Computed values

At the r2SCAN+rVV10 level, a Si atom (in CH3Cl2Si; bonded to C and 2 Cl, and to Ru of the surface) of reacted SiMeCl3 (split into CH3Cl2Si (on Ru) and Cl (on Ru)) on bare Ru(0001) (coverage 0.99 per nm²) (remark: other products may be lower) shows a bond length d(Si-C) of 1.86 Å, a bond length d(Si-Cl) of 2.20 Å, a d(Si–Ru_surf) of 2.30 Å and a Δz above the uppermost heavy atom of the adsorbate-free surface of 2.2 Å.
According to r2SCAN+rVV10, a Si atom (in C2H6Si; bonded to 2 C, and to 2 Ru of the surface) of reacted SiHMe3 (split into C2H6Si (on Ru), H (on Ru) and CH3 (on Ru)) on pristine RuAl(110) (coverage 1.00 per nm²) (remark: other products may be lower) has a bond length d(Si-C) of 1.89 Å, a shortest adsorbate–surface Si–Ru distance of 2.40 Å, a largest Si(adsorbate)–Ru(surface) bond distance of 2.43 Å and a Δz above the uppermost heavy atom of the adsorbate-free surface of 2.1 Å.
At the r2SCAN+rVV10 level, a Si atom (in C3H7ClSi; bonded to C and Cl, and to 2 O of the surface) of the adsorbed product of the step O-H* + O-Si(nPr)Cl2* → (O)2Si(nPr)Cl* + HCl (earlier: Si(nPr)Cl3 binds at O-H and loses Cl as HCl) on amorphous SiO2 with 4.1 OH groups/nm² (coverage 0.69 per nm²) (remark: one small patch, and a learned potential made the glass; the surface is metastable, as it has a lower form; the product may have lower forms) shows a bond length d(Si-C) of 1.84 Å, a bond length d(Si-Cl) of 2.05 Å, a shortest adsorbate–surface Si–O distance of 1.63 Å, a largest Si(adsorbate)–O(surface) bond distance of 1.66 Å and a Δz above the uppermost heavy atom of the adsorbate-free surface of 0.6 Å.
At the r2SCAN+rVV10 level, a Si atom (in C3H9Si; bonded to 3 C, and to Pt of the surface) of the adsorbed product of the step SiMe3(NMe2) → SiMe3* + NMe2* on bare Pt(111) surface (coverage 0.94 per nm²) (remark: the program warned about the relaxation's electronic state; the product may have lower forms) shows a bond length d(Si-C) of 1.88 Å, a d(Si–Pt_surf) of 2.34 Å and a Δz above the uppermost heavy atom of the adsorbate-free surface of 2.6 Å.
According to r2SCAN+rVV10, a surface Si atom (bonded to 3 C, and to O of the adsorbate; level with the adsorbate-free surface's top heavy atom) beside reacted H2O2 (split into OH (with H from the slab, on Si) and H2O (with no bond to the surface)) on 4H-SiC(0001), with one H on each top Si atom (coverage 1.02 per nm²) (remark: other products may be lower) has a bond length d(Si-C) of 1.88 Å and an interatomic distance of the Si-O bond (substrate to adsorbate) of 1.62 Å.
According to r2SCAN+rVV10, a Si atom (bonded to C and 3 Cl, and to O of the surface) of intact adsorbed Si(nPr)Cl3 on amorphous Al2O3 with 7.2 OH per nm² (coverage 0.90 per nm²) (remark: one small patch, and a learned potential made the glass; the surface is metastable, as it has a lower form; at best metastable, as a reacted form is lower; a bond of the surface opens) has a bond length d(Si-C) of 1.87 Å, a smallest bonded Si–Cl distance of 2.08 Å, a longest Si–Cl bond length of 2.37 Å, a d(Si–O_surf) of 1.73 Å and a Δz above the uppermost heavy atom of the adsorbate-free surface of 1.0 Å.
According to r2SCAN+rVV10, a Si atom (bonded to 3 C, and to O of the surface) of intact adsorbed SiMe3Cl on amorphous InGaZnO4 with 6.9 OH groups/nm² (coverage 0.86 per nm²) (remark: one small patch, and a learned potential made the glass; the surface is metastable, as it has a lower form; partly dissociated, with a bond stretched by over 18%; at best metastable, as a reacted form is lower) has a bond length d(Si-C) of 1.87 Å, a d(Si–O_surf) of 1.86 Å and a Δz above the uppermost heavy atom of the adsorbate-free surface of 0.7 Å.
At the r2SCAN+rVV10 level, a Si atom (in C2H6ClSi; bonded to 2 C and Cl, and to Si of the surface) of reacted SiMe2Cl2 (split into C2H6ClSi (on Ni and Si) and Cl (on Si)) on bare (010) surface of NiSi (space group Pnma, b < a and b < c) (coverage 0.89 per nm²) (remark: the thin slab distorts; the surface is metastable, as it has a lower form; other products may be lower) shows a bond length d(Si-C) of 1.86 Å, a bond length d(Si-Cl) of 2.17 Å, a length of the Si–Si bond to the surface of 2.34 Å and a Δz above the uppermost heavy atom of the adsorbate-free surface of 2.4 Å.
At the r2SCAN+rVV10 level, a Si atom (in C2H6ClSi; bonded to 2 C and Cl, and to Ni of the surface) of reacted SiMe2Cl2 (split into C2H6ClSi (on Al and Ni) and Cl (on Al and Ni)) on pristine NiAl(110) (coverage 1.08 per nm²) (remark: other products may be lower) shows a bond length d(Si-C) of 1.88 Å, a bond length d(Si-Cl) of 2.24 Å, a d(Si–Ni_surf) of 2.24 Å and a Δz above the uppermost heavy atom of the adsorbate-free surface of 2.2 Å.
At the r2SCAN+rVV10 level, a Si atom (in C3H7Cl2Si; bonded to C and 2 Cl, and to Ti of the surface) of reacted Si(nPr)Cl3 (split into C3H7Cl2Si (on Ti) and Cl (on Ti)) on bare TiN(100) (coverage 0.86 per nm²) (remark: other products may be lower) shows a bond length d(Si-C) of 1.88 Å, a smallest bonded Si–Cl distance of 2.19 Å, a longest Si–Cl bond length of 2.23 Å, a d(Si–Ti_surf) of 2.60 Å and a Δz above the uppermost heavy atom of the adsorbate-free surface of 2.4 Å.